First-principles data

reaction Ru(cymene)(chd)* + O* → Ru(cyclo[C(CH(CH2)(CH3))CHCHC(CH3)CHCH])(chd)* + OH* on Ru(10-15), chd: 1,3-cyclohexadiene, cymene: p-cymene | harmonic transition-state theory on r2SCAN+rVV10//rev-vdW-DF2 (remark: the same calculation in rev-vdW-DF2 missed its lab check on barriers; close to its periodic image, so may depend on the cell's size; the barrier may be far too high, as the path may not begin at the reactant's lowest pose) | log10(k_f/s⁻¹) at 200 °C, per site at unit coverages: -7.2 | log10(k_f/s⁻¹) at 300 °C, per site at unit coverages: -3.7 | log10(k_f/s⁻¹) at 400 °C, per site at unit coverages: -1.2 | log10 of the reverse rate coefficient in s⁻¹ per surface site at 300 °C, for unit coverages of the reacting species: 0.1
the reaction Rh(cyclo[C(CHCH3)CHCHCHCH])* → Rh* + cyclo[C(CHCH3)CHCHCHCH]* on Rh(111) | harmonic transition-state theory on RPBE//rev-vdW-DF2 | log₁₀ of the forward rate constant k_f (s⁻¹) at 200 °C: 8.1 | log₁₀ of the forward rate constant k_f (s⁻¹) at 300 °C: 8.9 | log₁₀ of the forward rate constant k_f (s⁻¹) at 400 °C: 9.4 | log10 of the reverse rate coefficient in s⁻¹ per surface site at 300 °C, for unit coverages of the reacting species: 9.1
elementary step Mo(C2H4)I3* + * → MoI3* + C2H4* on Mo(110) | harmonic transition-state theory on rev-vdW-DF2 (remark: this method missed its lab check on barriers; the barrier may be far too high, as the path may not begin at the reactant's lowest pose; only an estimate, as no saddle converged) | log₁₀ of the forward rate constant k_f (s⁻¹) at 200 °C: 6.8 | log₁₀ of the forward rate constant k_f (s⁻¹) at 300 °C: 7.9 | log₁₀ of the forward rate constant k_f (s⁻¹) at 400 °C: 8.7
the reaction Zn(C2H5)* → Zn* + C2H5* on Cu(111) | harmonic transition-state theory on rev-vdW-DF2 (remark: this method missed its lab check on barriers) | log₁₀ of the forward rate constant k_f (s⁻¹) at 200 °C: 2.2 | log₁₀ of the forward rate constant k_f (s⁻¹) at 300 °C: 3.9 | log₁₀ of the forward rate constant k_f (s⁻¹) at 400 °C: 5.1 | log10 of the reverse rate coefficient in s⁻¹ per surface site at 300 °C, for unit coverages of the reacting species: 9.1
reaction Ir(EtCp)(chd)* → Ir(EtCp)* + chd* on Ir(111), chd: 1,3-cyclohexadiene | harmonic transition-state theory on RPBE//rev-vdW-DF2 (remark: the path may rise further; only an estimate, as no saddle converged; the reactant is unbound in this method, so this means little) | log₁₀ of the forward rate constant k_f (s⁻¹) at 200 °C: 4.4 | log₁₀ of the forward rate constant k_f (s⁻¹) at 300 °C: 5.9 | log₁₀ of the forward rate constant k_f (s⁻¹) at 400 °C: 7.0
the reaction Co(CH2CHCH2)* → Co(CH2CHCH)* + H* on Co(0001) | harmonic transition-state theory on r2SCAN+rVV10//rev-vdW-DF2 (remark: the same calculation in rev-vdW-DF2 missed its lab check on barriers) | log₁₀ of the forward rate constant k_f (s⁻¹) at 200 °C: 7.5 | log₁₀ of the forward rate constant k_f (s⁻¹) at 300 °C: 8.6 | log₁₀ of the forward rate constant k_f (s⁻¹) at 400 °C: 9.3 | log10 of the reverse rate coefficient in s⁻¹ per surface site at 300 °C, for unit coverages of the reacting species: 5.8
Al–Me-amd bond scission in Al(Me-amd)(CH3)2* to Al(CH3)2* + Me-amd* on the Al/Ni-terminated NiAl(110) slab, Me-amd: N,N'-dimethylacetamidinate | harmonic transition-state theory on optB88-vdW//rev-vdW-DF2 (remark: the same calculation in rev-vdW-DF2 missed its lab check on barriers) | log₁₀ of the forward rate constant k_f (s⁻¹) at 200 °C: 9.7 | log₁₀ of the forward rate constant k_f (s⁻¹) at 300 °C: 10.4 | log₁₀ of the forward rate constant k_f (s⁻¹) at 400 °C: 10.8 | log10 of the reverse rate coefficient in s⁻¹ per surface site at 300 °C, for unit coverages of the reacting species: 9.6 | log10 of the fraction of gas-phase collisions with the surface that lead to reaction at 300 °C: 0.0
P2* ⟶ 2 P* on NbSi2(10-12) with Si termination | harmonic transition-state theory on RPBE//rev-vdW-DF2 (remark: the surface itself rearranges) | log₁₀ of the forward rate constant k_f (s⁻¹) at 200 °C: 5.5 | log₁₀ of the forward rate constant k_f (s⁻¹) at 300 °C: 6.8 | log₁₀ of the forward rate constant k_f (s⁻¹) at 400 °C: 7.8